First-principles data

With rev-vdW-DF2, we obtain for HCOOH(ads) → COOH(ads) + H(ads) on chd-precovered (1.2 nm⁻²) Ru(101̄5) (1.69 nm² cell, chd: 1,3-cyclohexadiene) (remark: this method missed its lab check on clean surfaces' barriers; the clean surface was searched harder than the layer; the saddle is mainly another motion than the bond's breaking; the clean surface's cell may differ in width; the clean surface's value is doubtful) a transition-state energy relative to that on the clean surface, both referenced to the gas phase of 0.15 eV.
With r²SCAN with HSE06 band edges, we obtain for Na on the Zn site (Na_Zn) in ordered Mg₀.₂₅Zn₀.₇₅Se (P4̄3m, no. 215) (ordered structure, atoms exchanged with the bulk elements) (remark: not checked against measurements) a formation energy for EF in the middle of the band gap of 0.26 eV and an energetically most favorable charge state, Fermi level halfway between VBM and CBM of -1 e.
With RPBE on rescaled r²SCAN geometries, we obtain for a free-standing 1.34 nm thick (001) film of AlCu₃ (Pmmn, no. 59) ([010] transport at 300 K, Al/Cu termination on both sides with the cut 0.77 Å above the next Cu layer, 12 atomic layers, axes chosen so that a is shorter than b) (remark: not checked against measurements) a ballistic conductance per unit width of 13.0 G₀/nm, a Sharvin conductance per unit cross section GSh/A of 0.731 ×10¹⁵ S/m², a bulk-normalized ballistic conductance per area of 0.767 and a conductivity ratio σ/σ_bulk assuming equal, constant relaxation times of 0.687.
Calculations on interstitial Sn in a-Si:H with 10 at.% H (charge state +2, EF at midgap, averaged over the lowest-energy site of each cell) with HSE06 on r²SCAN geometries (remark: not checked against measurements; a learned potential made the glass; the glass settled further in some cells) yield a formation energy with μ_Sn set to the energy of an isolated Sn atom of -1.99 eV.
Calculations on one impact of a neutral 25 eV Ar atom on β-Si₃N₄(0001) with 6.0 NH₂ and 6.0 NH per nm² after 4.0 NH₂ per nm² were exchanged for F (normal incidence, impact line 1.43 Å from a F atom 0.2 Å below the top and 1.64 Å from a H atom 0.8 Å below the top, slab at 0 K) with r²SCAN molecular dynamics (remark: one trajectory, not a mean) yield a maximum N recoil energy in the slab of 4.15 eV, a maximum H recoil energy in the slab of 1.09 eV and a maximum F recoil energy in the slab of 4.27 eV.
Calculations on the band of the Al-O stretch of O bonded to Al and Mo (mixed with the antisymmetric Al-O stretch of O bonded to three Al; one mode per cell) at the reacting site after the step MoO2Cl2 → MoOCl2* + O* on bare (111)-oriented Al (simulation cell of 1.1 nm²) with r²SCAN+rVV10 (remark: the product may have lower forms) yield a ⟨d⟩ of the stretching bonds of 1.786 Å, a Cartesian interatomic force constant along the bond of 12.8 eV/Å² and a weight of the assigned motion in the band of 52 %.
With r²SCAN, we obtain for vacancy-assisted Cr migration in B₂Hf (P6/mmm, no. 191) (substituting for Hf, as a complex with a vacant Hf site) (remark: not checked against measurements; may not be converged with the cell's size) an Eb(solute–vacancy), with Eb > 0 for attraction of 0.12 eV.
With r²SCAN, we obtain for an O atom (bonded to 3 Ga; 3.66 Å from the defect) at an O vacancy holding one H (charge +1; as H on metal; the missing O was bonded to 3 Ga; nearest metals Ga at 1.9 Å, Ga at 2.2 Å, Ga at 2.2 Å, Ga at 3.2 Å and Ga at 3.4 Å) in amorphous Ga₂O₃ (remark: such values missed their lab check; a learned potential made the glass) a NQCC C_Q for ¹⁷O of 5.96 MHz and an EFG asymmetry parameter η of 0.72.
Calculations on a pair made of C on the O site and C on the O site (C_O–C_O) in polar orthorhombic HfO₂ (Pca2₁, no. 29) (charge -1, spin 1/2, on the O site with 4 Hf at a mean 2.18 Å and the O site with 4 Hf at a mean 2.18 Å, about C1 symmetry, nucleus: Hf with 6 O at 2.03 to 2.86 Å and 2 C at 2.16 to 2.19 Å, 2.19 Å from the atom with the most spin) with DD-PBE0 on HSE06 geometries (remark: the electron may be partly the host's own) yield a N↑ − N↓ in the atom's Voronoi cell of 0.007 electrons.
With HSE, we obtain for a Si atom (bonded to 1 H at 1.59 Å and 3 Si at 2.33 to 2.34 Å; bonded to the added H; 8.6 Å into the Si from the other interface) at interstitial H (charge +1; 8.3 Å into the Si from the interface) in a stack of SiO2 on Si(001) (model 3) (remark: one small model of the interface) a q_IAO(Si) in the ground state of 0.23 e.
With r²SCAN+rVV10, we obtain for an F atom (bonded to W, and to W of the surface; one of 3 alike) of intact adsorbed WF6 on adsorbate-free W (110) facet (adsorbed at a surface density of 0.88 × 10¹⁴ per cm²) (remark: at best metastable, as a reacted form is lower) a F-W bond distance of 2.05 Å, a fluorine–tungsten bond distance to the surface of 2.11 Å and a z coordinate relative to the highest non-hydrogen atom of the slab without adsorbate of 2.1 Å.
With r²SCAN+rVV10 on rescaled rev-vdW-DF2 geometries, we obtain for Ag at one N site 2.1 Å deep in the TiN(100) slab (remark: the same calculation in rev-vdW-DF2 missed its lab check on pure metals) an E_f(Ag_N) with μ_Ag from bulk Ag and μ_N = E(NH₃, g) − 3/2 E(H₂) of 8.38 eV and a ΔE_seg (this site minus the equivalent site at 4.3 Å depth) of -0.21 eV.